DFT results

## CeCr2CSi2 (space group P4/mmm), neutral Si-on-C antisite, 24-atom cell, from the pure elements
PBEsol results
formation energy: 1.74 eV

## Al3LaO6(001) slab (space group C2/c, no. 15), film thickness 8.2 Å
r2SCAN results
surface energy γ: 1.73 J/m²

## Bi2SnLa (space group P4/mmm, no. 123), neutral He in an interstitial position, 32 atoms per supercell
r2SCAN results
near-Fermi-level density of states (DOS, window half-width ≈ 0.4 eV): 0.564 states/eV per atom

## Au4InBiSb2 (space group I4/mmm)
GAM results
near-Fermi-level density of states (DOS, window half-width ≈ 0.4 eV): 0.464 states/eV per atom